First-principles data

tetragonal CaCo2SiSn in I4mm, tetragonal was studied in MACE-MPA-0 (machine-learned potential), where its volume per atom equals 17.2 Å³ per atom.